Calculated properties

Calculations on an MFM capacitor at 0 V (ferroelectric: Pca21 HfO2 (001), both electrodes: Si-terminated MoSi2 (001)) (8 cation planes thick, tetragonal MoSi2 strained to fit the film, abrupt single-domain model, polarization counted from cubic fluorite) with PBEsol with a finer k-mesh on r2SCAN+rVV10 geometries (remark: the same calculation in r2SCAN+rVV10 missed its lab check; includes any change in the interface's bonding) yield a change in the interfacial barrier EC − EF on ferroelectric switching (P away from minus toward the electrode) of -0.63 eV.
With LDA on r2SCAN+rVV10 geometries, we obtain for a ferroelectric Pca2_1 Hf0.5Zr0.5O2(001) film sandwiched between W(110) electrodes under short-circuit conditions (8 cation planes thick, ordered alloy, bcc W strained to fit the film, single domain, polarization counted from cubic fluorite, with Si in place of all the outermost cations at its top interface, at the bottom electrode) (remark: the same calculation in r2SCAN+rVV10 missed its lab check; an interface reacted; includes any change in the interface's bonding) a change in the interfacial barrier EC − EF on ferroelectric switching (P away from minus toward the electrode) of -0.44 eV.
With r2SCAN+rVV10, we obtain for a metal-ferroelectric-metal stack of (001)-oriented P4mm PbTiO3 and Pt(001) electrodes at zero bias (17 cation planes thick, ending in TiO2, fcc Pt strained to fit the film, abrupt single-domain model, with Hf in place of all the outermost cations at its top interface, at the bottom electrode) (remark: this method missed its lab check; includes any change in the interface's bonding) a change in the interfacial barrier EC − EF on ferroelectric switching (P away from minus toward the electrode) of 0.58 eV, an electron barrier change ΔΦn upon switching, scaled to the thick-film limit (polarization away from the electrode minus toward it) of 0.55 eV and a λ_eff of the electrode/film interface of 0.027 Å.
Calculations on a shorted capacitor of polar (Pca21) Hf0.5Zr0.5O2 (001) between Mo(110) electrodes (8 cation planes thick, ordered alloy, bcc Mo strained to fit the film, abrupt single-domain model, polarization counted from cubic fluorite, with W in place of all the outermost cations and 1 O added for each outermost cation at its top interface, at the bottom electrode) with PBEsol on r2SCAN+rVV10 geometries (remark: the same calculation in r2SCAN+rVV10 missed its lab check; includes any change in the interface's bonding) yield a change in the interfacial barrier EC − EF on ferroelectric switching (P away from minus toward the electrode) of 0.18 eV.
Calculations on a short-circuited Pt(111)/wurtzite Al0.67Sc0.33N(0001)/Pt(111) capacitor (8 cation planes thick, ordered alloy with zigzag chains of the rarer cation, fcc Pt strained to fit the film, single domain, with 1 N added for each outermost cation at its top interface, at the top electrode) with LDA on r2SCAN+rVV10 geometries (remark: the same calculation in r2SCAN+rVV10 missed its lab check; an interface reacted; includes any change in the interface's bonding) yield a change in the interfacial barrier EC − EF on ferroelectric switching (P away from minus toward the electrode) of 0.44 eV.
With PBEsol with a finer k-mesh on r2SCAN+rVV10 geometries, we obtain for a ferroelectric Pca2_1 Hf0.5Zr0.5O2(001) film sandwiched between Ni(110) electrodes under short-circuit conditions (8 cation planes in the ordered alloy film, lattice mismatch taken up by straining the fcc nickel, sharp-interface monodomain model, polarization relative to the cubic fluorite parent) (remark: the same calculation in r2SCAN+rVV10 missed its lab check; includes any change in the interface's bonding) a change in the interfacial barrier EC − EF on ferroelectric switching (P away from minus toward the electrode) of -0.52 eV.
With PBEsol with a finer k-mesh on r2SCAN+rVV10 geometries, we obtain for a ferroelectric Pca2_1 Hf0.5Zr0.5O2(001) film sandwiched between Al(110) electrodes under short-circuit conditions (8 cation planes in the ordered alloy film, lattice mismatch taken up by straining the fcc aluminum, sharp-interface monodomain model, polarization relative to the cubic fluorite parent) (remark: the same calculation in r2SCAN+rVV10 missed its lab check; the electrode is strained by up to 6.9%; an electrode reconstructed; includes any change in the interface's bonding) a change in the interfacial barrier EC − EF on ferroelectric switching (P away from minus toward the electrode) of -0.31 eV.
With TASK on r2SCAN+rVV10 geometries, we obtain for a short-circuited Al(111)/wurtzite Al0.67Sc0.33N(0001)/Al(111) capacitor (thickness 16 cation planes, cation-ordered alloy (zigzag chains of the less abundant cation), fcc-Al strained in plane to the ferroelectric, atomically sharp interfaces, monodomain) (remark: the same calculation in r2SCAN+rVV10 missed its lab check; an electrode reconstructed; includes any change in the interface's bonding) a change in the interfacial barrier EC − EF on ferroelectric switching (P away from minus toward the electrode) of -0.25 eV.
Calculations on a metal–ferroelectric–metal stack (P4mm BaTiO3 (001) film, IrAl (001) electrodes with Ir termination, short-circuited) (16 cation planes thick, ending in TiO2 below and BaO above, CsCl-type IrAl strained to fit the film, abrupt single-domain model, at the bottom electrode) with LDA on r2SCAN+rVV10 geometries (remark: the same calculation in r2SCAN+rVV10 missed its lab check; the electrode is strained by up to 6.2%; a band edge may be pinned at the Fermi level; carriers spilled into the film in r2SCAN+rVV10, so barriers and fields reflect a pinned band edge, not the interface; includes any change in the interface's bonding) yield a change in the interfacial barrier EC − EF on ferroelectric switching (P away from minus toward the electrode) of 0.36 eV.
With LDA on r2SCAN+rVV10 geometries, we obtain for a wurtzite-structured AlN(0001) thin film with rhenium (0001) top and bottom electrodes shorted together (8 cation planes thick, hcp Re strained to fit the film, abrupt single-domain model) (remark: the same calculation in r2SCAN+rVV10 missed its lab check; includes any change in the interface's bonding) a change in the interfacial barrier EC − EF on ferroelectric switching (P away from minus toward the electrode) of -0.25 eV.
With r2SCAN+rVV10, we obtain for an MFM capacitor at V = 0 (film: Pca21 HfO2 (001), both electrodes: NbN (111) with N termination) (thickness: 8 cation planes, electrodes: NbN (B1) strained to the film, model: abrupt single-domain, P reference: cubic fluorite) (remark: this method missed its lab check; an electrode reconstructed; includes any change in the interface's bonding) a change in the interfacial barrier EC − EF on ferroelectric switching (P away from minus toward the electrode) of -1.03 eV, an electron barrier change ΔΦn upon switching, scaled to the thick-film limit (polarization away from the electrode minus toward it) of -0.83 eV and a λ_eff of the electrode/film interface of -0.067 Å.
With LDA on r2SCAN+rVV10 geometries, we obtain for a wurtzite AlN(0001) film sandwiched between Ti-terminated TiC(111) electrodes under short-circuit conditions (8 cation monolayers, single-domain state, abrupt contacts to rs-TiC strained onto the film) (remark: the same calculation in r2SCAN+rVV10 missed its lab check; includes any change in the interface's bonding) a change in the interfacial barrier EC − EF on ferroelectric switching (P away from minus toward the electrode) of -0.70 eV.
Calculations on a shorted capacitor of wurtzite Al0.67Sc0.33N (0001) between Ru-ended RuAl(001) electrodes (8 cation planes thick, ordered alloy with zigzag chains of the rarer cation, CsCl-type RuAl strained to fit the film, abrupt single-domain model) with r2SCAN+rVV10 (remark: this method missed its lab check; the electrode is strained by up to 5.5%; includes any change in the interface's bonding) yield a change in the interfacial barrier EC − EF on ferroelectric switching (P away from minus toward the electrode) of 0.64 eV, an electron barrier change ΔΦn upon switching, scaled to the thick-film limit (polarization away from the electrode minus toward it) of 0.67 eV and a λ_eff of the electrode/film interface of 0.028 Å.
With RPBE on r2SCAN+rVV10 geometries, we obtain for a metal-ferroelectric-metal stack of (001)-oriented P4mm KNbO3 and Ag(001) electrodes at zero bias (17 cation planes thick, ending in KO, fcc Ag strained to fit the film, abrupt single-domain model) (remark: the same calculation in r2SCAN+rVV10 missed its lab check; sensitive to the k-mesh; carriers spilled into the film in r2SCAN+rVV10, so barriers and fields reflect a pinned band edge, not the interface; includes any change in the interface's bonding) a change in the interfacial barrier EC − EF on ferroelectric switching (P away from minus toward the electrode) of 0.69 eV.
Calculations on a shorted capacitor of wurtzite AlN (0001) between Ta(111) electrodes (8 cation planes thick, bcc Ta strained to fit the film, abrupt single-domain model) with LDA on r2SCAN+rVV10 geometries (remark: the same calculation in r2SCAN+rVV10 missed its lab check; an electrode reconstructed; includes any change in the interface's bonding) yield a change in the interfacial barrier EC − EF on ferroelectric switching (P away from minus toward the electrode) of -0.03 eV.
With PBEsol with a finer k-mesh on r2SCAN+rVV10 geometries, we obtain for a shorted capacitor of tetragonal (P4mm) BaTiO3 (001) between SrO-ended SrRuO3(001) electrodes (17 cation planes thick, ending in TiO2, at -0.6% biaxial strain, cubic perovskite SrRuO3 strained to fit the film, abrupt single-domain model) (remark: the same calculation in r2SCAN+rVV10 missed its lab check; sensitive to spin; a band edge may be pinned at the Fermi level; includes any change in the interface's bonding) a change in the interfacial barrier EC − EF on ferroelectric switching (P away from minus toward the electrode) of 0.80 eV.